Computed values

Formula  Symmetry  Theory  Result
hcp Sc  -  r2SCAN  closest Sc–Sc contact distance 3.27 Å
Cr₂RhIr  Cmmm, #65  r2SCAN  nearest-neighbour Cr–Ir distance 2.66 Å; nearest-neighbour Cr–Rh distance 2.66 Å
Cs₂ThBr₄Cl₂  C2/m, #12  r²SCAN+rVV10  nearest-neighbour Th–Cl distance 2.67 Å; nearest-neighbour Th–Br distance 2.84 Å; nearest-neighbour Cs–Cl distance 3.67 Å
LaPdAu₂  Cmcm, #63  r2SCAN  nearest-neighbour Pd–Au distance 2.79 Å; nearest-neighbour La–Pd distance 2.97 Å